DFT results

According to r2SCAN meta-GGA, La2CoB10 (space group Pbam) has a mean interband ε2 from 800 to 2500 nm of 12.

According to r²SCAN+U, the calcium zinc manganese oxide Ca3ZnMnO6 (space group #167) has a shear modulus of 75.3 GPa, a Young's modulus of 191 GPa, a Poisson ratio of 0.27, a density of 4.40 g/cm³, a hydrostatic bulk modulus of 135 GPa and a universal anisotropy index of 0.26.

At the r²SCAN+U level, the indium gallium titanium fluoride InGaTiF6 (space group #5) shows an electrons per atom (filled shells, Ga 4p) of 0.6, a band centre from the valence band top (filled shells, Ga 4p) of -3.38 eV, an electrons per atom (filled shells, Ti 3d) of 1.7, a band centre from the valence band top (filled shells, Ti 3d) of -5.78 eV, an electrons per atom (filled shells, F 2p) of 5.5 and a band centre from the valence band top (filled shells, F 2p) of -4.73 eV.

According to r2SCAN meta-GGA, intermetallic Y4FeAu (space group #15) has an elastic constant (C46) of -0.8 GPa.

According to r2SCAN meta-GGA, La2ZrIrP2O2 (space group #115) has a nearest neighbours (La–O) of 2.38 Å, a nearest neighbours (Ir–P) of 2.54 Å and a nearest neighbours (Zr–P) of 2.54 Å.

According to r2SCAN meta-GGA, the rhodium tin germanide Rh8SnGe2 (space group #71) has an interband ε2 (3 eV) of 13 and an interband ε2 (5 eV) of 6.7.

According to r²SCAN+rVV10, Tl2TcCl4F2 (space group #12) has a mean electron mass of 3.20 electron masses.

According to r2SCAN meta-GGA, the potassium palladium indium oxide K3PdIn3O8 (space group #166) has a field gradient Vzz (K) of -5.25 ×10²¹ V/m², a field gradient's asymmetry (K) of 0.19, a quadrupole coupling size (K) of 7.65 MHz, a highest NQR line (K) of 3.85 MHz, a field gradient Vzz (In) of 9.73 ×10²¹ V/m² and a field gradient's asymmetry (In) of 0.07.

According to r2SCAN meta-GGA, intermetallic TaNiRuRh (space group #47) has a volume of 13.7 Å³ per atom.

At the r2SCAN meta-GGA level, intermetallic Pd8AuBi2 (space group #44) shows an energy of formation of -0.15 eV per atom.

According to r2SCAN meta-GGA, intermetallic MgCo6Ga5 (space group #71) has a mean Bader basin volume (Mg) of 4.7 Å³, a mean Bader basin volume (Co) of 12.9 Å³ and a mean Bader basin volume (Ga) of 12.2 Å³.

At the r²SCAN+rVV10 shifted to the HSE06 gap level, Cs2Li2NpSe4 (space group C2/m) shows a calculated onset above band gap of 0.13 eV, an onset of direct absorption at 10 per μm of 2.79 eV, a direct absorption at 589 nm of 0.00 per μm and an efficiency of an ideal solar cell 0.5 μm thick by direct absorption of 15.3 %.

According to r2SCAN meta-GGA, the calcium platinum indium germanide Ca2Pt4InGe3 (space group #115) has a colour CIELAB (L*) of 82, a colour CIELAB (a*) of -3, a colour CIELAB (b*) of 14 and a colour CIELAB (C*) of 14.

At the GW (G0W0 from r²SCAN) level, K2PbP4O12 (space group #82) shows a calculated least direct gap of 8.53 eV, a quasiparticle weight at valence top of 0.82, a quasiparticle weight at conduction bottom of 0.86, a calculated band gap with spin-orbit coupling of 7.34 eV and a calculated least direct gap with spin-orbit coupling of 7.36 eV.

At the r²SCAN shifted to the HSE06 gap level, the barium lanthanum neptunium oxide BaLaNpO6 (space group #163) shows a refractive index at 589 nm (across c) of 2.09 and a refractive index at 589 nm (along c) of 1.92.

At the HSE06 hybrid DFT level, RbLi2Ga2(BO3)3 (space group #13) shows a calculated band gap of 5.82 eV.

At the r²SCAN+rVV10 level, C2H12F6N2Si (space group C2/c) shows an energy above hull of 51 meV/atom, a cohesive energy of 4.06 eV/atom and a density of 1.69 g/cm³.

According to r²SCAN+rVV10, C12H18Cl2N2O2 (space group P-1) has a mean Bader basin volume (C) of 10.2 Å³, a mean Bader basin volume (H) of 4.8 Å³, a mean Bader basin volume (O) of 20.0 Å³, a mean Bader basin volume (N) of 10.3 Å³ and a mean Bader basin volume (Cl) of 32.8 Å³.

According to r2SCAN meta-GGA, intermetallic Ba5MgIn2 (space group #140) has a field gradient Vzz (Mg) of -0.34 ×10²¹ V/m², a field gradient's asymmetry (Mg) of 0.32, a quadrupole coupling size (Mg) of 1.65 MHz, a highest NQR line (Mg) of 0.485 MHz, a field gradient Vzz (In) of 10.1 ×10²¹ V/m² and a field gradient's asymmetry (In) of 0.62.

According to r2SCAN meta-GGA, HfTi2Pt9 (space group P4/mmm) has a unscreened plasma energy of free electrons of 2.02 eV, a least unscreened plasma energy over polarisations of 1.75 eV, a sunlight absorbed by an opaque piece of 41 %, a daylight through a 10 nm film of 9 %, a width of hyperbolic range of 0.00 eV and a mean interband ε2 from 800 to 2500 nm of 26.

According to r2SCAN meta-GGA, intermetallic ScPt2In7 (space group #139) has a nearest neighbours (Pt–In) of 2.74 Å and a nearest neighbours (Sc–In) of 3.13 Å.

At the r²SCAN+rVV10 level, CsInNpSe3 (space group P21/m) shows an energy of formation of -1.38 eV per atom.

According to r2SCAN meta-GGA, Ba2Sc2(B2O5)(BO3)2 (space group #15) has an electrons per atom (filled shells, Ba 5p) of 5.9, a band centre from the valence band top (filled shells, Ba 5p) of -10.64 eV, an electrons per atom (filled shells, Sc 3d) of 1.2, a band centre from the valence band top (filled shells, Sc 3d) of -3.33 eV, an electrons per atom (filled shells, B 2p) of 1.0 and a band centre from the valence band top (filled shells, B 2p) of -4.49 eV.

At the r²SCAN+rVV10 level, C16H18ClN3O (space group P-1) shows a nearest neighbours (H–N) of 1.02 Å, a nearest neighbours (C–H) of 1.08 Å, a nearest neighbours (C–O) of 1.24 Å, a nearest neighbours (C–N) of 1.29 Å, a nearest neighbours (C–C) of 1.38 Å and a nearest neighbours (C–Cl) of 1.75 Å.

According to r2SCAN meta-GGA, LaScCu3 (space group Cmcm) has a colour CIELAB (L*) of 81, a colour CIELAB (a*) of 5, a colour CIELAB (b*) of 20 and a colour CIELAB (C*) of 20.

At the r2SCAN meta-GGA level, the lanthanum titanium rhodium silicide La2TiRh4Si3 (space group #115) shows an energy of formation of -1.06 eV per atom.

At the r²SCAN+rVV10 level, Na3GeSe3 (space group #14) shows a mean Bader basin volume (Na) of 10.3 Å³, a mean Bader basin volume (Ge) of 16.4 Å³ and a mean Bader basin volume (Se) of 42.7 Å³.

According to r2SCAN meta-GGA, Sr2SnS5 (space group P21212) has a hole mass (along b) of 4.2 m_e, a hole mass (along c) of 6.3 m_e and a hole mass (along a) of 8.5 m_e.

At the r2SCAN meta-GGA level, intermetallic TiFePtGa (space group #216) shows an interband ε2 (0.5 eV) of 54, an interband ε2 (0.75 eV) of 35, an interband ε2 (1 eV) of 26, an interband ε2 (1.25 eV) of 22, an interband ε2 (1.5 eV) of 24 and an interband ε2 (2 eV) of 17.

At the r2SCAN meta-GGA level, intermetallic KAu4Sn2 (space group #120) shows a wavelength (dip in reflectance) of 560 nm and a reflectance (dip in reflectance) of 49 %.

According to r2SCAN meta-GGA, the yttrium nickel silicide YNiSi (space group #109) has a states at the Fermi level per eV per atom of its element (Y 4d) of 0.66, a states at the Fermi level per eV per atom of its element (Ni 3d) of 0.53 and a states at the Fermi level per eV per atom of its element (Si 3p) of 0.49.

According to r²SCAN+U, the lithium molybdenum oxide LiMo3O8 (space group #12) has an energy above hull of 30 meV/atom and a density of 4.26 g/cm³.